First-principles data

According to LDA, sulfur on the arsenic site (S_As) in ordered AlP0.5As0.5 in R3m, No. 160 (under +1.2% of biaxial strain in the (0001) plane ({111} on the underlying cubic axes), 1 in 7) (remark: doubtful: it includes the strain energy of another functional's geometry) has a substitution energy of -0.14 eV. At the r²SCAN level, silicon on the arsenic site (Si_As) (next to 1 Al and 3 Ga) in CuPt-ordered Ga0.5Al0.5As (1 in 14) (remark: doubtful: it includes the strain energy of another functional's geometry) shows a substitution energy of 1.97 eV. At the GGA-PBEsol level, F substituting for C in hexagonal WC in P-6m2 (under -1.5% of biaxial strain in the (0001) plane, 1 in 18) shows a substitution energy of 1.45 eV. According to rev-vdW-DF2, chlorine on the selenium site (Cl_Se) (site 1 of 4) in NbW2MoSe8 in Pmm2, No. 25 (1 in 16) (remark: doubtful: it includes the strain energy of another functional's geometry) has a substitution energy of 0.26 eV. According to LDA, aluminum on the tin site (Al_Sn) in ordered Sn0.125Ge0.875 in P3m1, No. 156 (1 in 4) has a substitution energy of -0.21 eV. At the r²SCAN level, gold on the palladium site (Au_Pd) (8-fold site) in CaPd5 in P6/mmm, No. 191 (1 in 30) shows a substitution energy of -0.26 eV. According to r²SCAN, zinc on the aluminum site (Zn_Al) (site 3 of 5) in GaAl5P3As3 in P3m1, No. 156 (1 in 20) has a substitution energy of 1.42 eV. At the r²SCAN+rVV10 level, indium on the bismuth site (In_Bi) in Li2MgBi in P4/mmm, No. 123 (1 in 8) (remark: doubtful) shows a substitution energy of 1.05 eV. According to GGA-PBE, gallium on the zinc site (Ga_Zn) in ordered Hg0.5Zn0.5Se0.5Te0.5 in R3m, No. 160 (1 in 7) has a substitution energy of 0.65 eV. According to RPBE, In substituting for Al (next to 1 Ag and 4 Al) in La2AuAgAl6 in Cmm2 (1 in 18) (remark: doubtful: it includes the strain energy of another functional's geometry) has a substitution energy of 0.43 eV. At the r²SCAN level, indium at a substitutional site (In_Ge) in hexagonal-diamond Ge in P63/mmc, No. 194 (1 in 36) (remark: doubtful: it includes the strain energy of another functional's geometry) shows a substitution energy of 0.58 eV. At the GGA-PBE level, Mn substituting for Ru in marcasite-type RuP2 in Pnnm (1 in 8) shows a substitution energy of 0.64 eV.